Calculated properties

According to DFT-r2SCAN, Ti14Ge3N12 [P-6m2] has a compression modulus of 240 GPa.
According to r²SCAN+rVV10, Zn4InAsSe4 [P1] has a D$_{calc}$ of 5.39 g/cc, an E$_{hull}$ (compound itself excluded from the hull) of 38 meV atom⁻¹ and an E$_{coh}$ of 3.01 eV/atom.
At the DFT-r2SCAN level, the Fe$_2$Zr$_2$GeSi (10$\bar{1}$2) surface [P$\bar{6}$] shows a surface energy σ of 2.11 J m⁻².
At the DFT-r2SCAN level, the FeSiAsP (111) surface [Pnma] (no spin) shows a surface energy σ of 1.37 J m⁻².